Within PBEsol on HSE06 geometries, an aluminum–sulfur defect pair (AlSi–SO) in α-quartz SiO$_{2}$ (charge 0, spin 1/2, about C1 symmetry, nucleus: O with 1 Si at 1.59 Å and 1 Al at 1.71 Å, 2.85 Å from the atom with the most spin) is found to have a ¹⁷O isotropic hyperfine coupling constant of -11.5 MHz, a ¹⁷O anisotropic HFCC A$_{aniso}$ (A∥ = A$_{iso}$ + 2A_aniso) of -12.1 MHz, a ¹⁷O NQCC of -2.89 MHz and a ∫(ρ↑ − ρ↓) dV over the atom's Voronoi cell of 0.076 electrons.